First-principles data

Within HSE06 on r²SCAN geometries, an O atom (bonded to 2 In, 1 Ga and 1 Zn; 2.94 Å from the defect) at an O vacancy with one H 2.3 Å away (charge -1; as H on metal; the missing O was bonded to 3 In and 1 Ga; the metals nearest to the vacant site are In at 1.9 Å, In at 1.9 Å, Ga at 2.1 Å, In at 2.6 Å and Ga at 3.6 Å) in amorphous InGaZnO4 (remark: such values missed their lab check; a learned potential made the glass; it may ionize in a larger cell; metals trap two of the electrons, and in HSE06 such forms are almost never as stable as charge +1) is found to have a ¹⁷O NMR quadrupolar coupling parameter C_Q of 3.78 MHz. An O atom (bonded to 2 In and 2 Zn; 3.50 Å from the defect) at an O vacancy (charge +2; the missing O was bonded to 3 In; nearest metals In at 2.5 Å, In at 2.6 Å, In at 3.0 Å, Zn at 3.2 Å and Zn at 3.4 Å) in a-In–Ga–Zn–O with cation ratio In:Ga:Zn = 3:1:2 was studied in r²SCAN (remark: such values missed their lab check; a learned potential made the glass), where its ¹⁷O NMR quadrupolar coupling parameter C_Q equals 4.03 MHz and its quadrupole asymmetry parameter η equals 0.58.